Zn3Hg5Se4Te4 (space group Cm) by PET-OMAD-S+D3(BJ) (machine-learned potential) -> E_f -0.19 eV per atom
ordered MnGaAl0.75In0.25 (space group Imm2, orthorhombic) by PBEsol -> E_f -0.13 eV per atom